hexagonal La2O3 (#164), Ni atom occupying a La lattice site, charge -1, spin 1, about C3v symmetry, nucleus: La with 7 O at 2.33 to 2.80 Å, 3.32 Å from the atom with the most spin, mean of 3 alike by HSE06 (remark: hardly checked against measurements for such a metal; the isotropic part lacks core polarization) => ¹³⁹La A-tensor principal component (smallest in magnitude) -0.75 MHz, principal ¹³⁹La hyperfine coupling of second-largest magnitude -1.25 MHz, lanthanum-139 principal hyperfine constant A_zz (largest in magnitude) -1.56 MHz